| Compound | Symmetry | System | Functional | Remark | Result |
|---|---|---|---|---|---|
| gaseous SiF2(OMe)⁻ | - | singlet, anion of: difluoro(methoxo)silicon | ωB97X-D3(BJ) | - | center-to-ligand Si-F separation 1.691 Å; d(Si–O) 1.718 Å; F–Si–F angle 95 degrees; F–Si–O interatomic angle 98 degrees |
| tetragonal TiPbO3 | P4mm | Ga on the Pb site (Ga_Pb), each chemical potential set to the energy per atom of the pure element | HSE06 hybrid DFT | not checked against measurements | defect formation energy at mid-gap -0.12 eV; thermodynamically stable charge state at EF = E_VBM + Eg/2 1 e; defect formation energy of the +1 charge state for EF at the valence band edge -1.69 eV; defect formation energy of the -1 charge state for EF at the valence band edge 2.75 eV |
| bare TiSi2 (C54) (001) | - | tricarbonyl(trimethylenemethane)ruthenium adsorbed, surface cell area 1.57 nm² | optB88-vdW//r2SCAN+rVV10 | not checked against measurements; the slab has a lower form | adsorption energy for molecular (undissociated) adsorption, negative if favourable -2.64 eV |
| surface-fluorinated α-Al2O3(0001), 15.3 F nm⁻² | - | ligand transfer F* + BCl3 → Cl* + BFCl2, which hands Cl to a top Al atom (originally bonded to 3 O and 3 F), 1.37 nm² supercell | transition-state theory on HSE06-D3(BJ)//r2SCAN+rVV10 | r2SCAN+rVV10 missed its lab check on barriers; a surface atom is also pulled from its site | log10 of the pseudo-first-order rate constant in s⁻¹ per free site, from the gas at 1 Torr and 150 °C -27.2; log10 of the pseudo-first-order rate constant in s⁻¹ per free site, from the gas at 1 Torr and 250 °C -21.6; log10 of the pseudo-first-order rate constant in s⁻¹ per free site, from the gas at 1 Torr and 350 °C -17.8; log10 k (k in s⁻¹) at 150 °C, starting from the adsorbed state -20.6; log10 k (k in s⁻¹) at 250 °C, starting from the adsorbed state -14.3; log10 k (k in s⁻¹) at 350 °C, starting from the adsorbed state -10.1 |